2H-SiC in P63mc, P substituting for Si, 1 in 18; DFT-PBEsol; unit-cell edge length a 3.080 Å; c 5.023 Å; mean dopant-site bond length (CN = 4) 1.828 Å; atomic volume change ΔΩ/Ω0 -0.409 %